According to HSE06 hybrid DFT, C substituting for In (CIn) in tetragonal ordered In₀.₅Al₀.₅P [P4̄m2] has a d_min(C–P), q = +1 of 1.99 Å, a C displacement from the ideal lattice site, charge state +1 of 0.02 Å, a d_min(C–P), q = 0 of 1.87 Å, a C displacement from the ideal lattice site, charge state 0 of 0.61 Å, a d_min(C–P), q = -1 of 1.83 Å and a C displacement from the ideal lattice site, charge state -1 of 0.85 Å.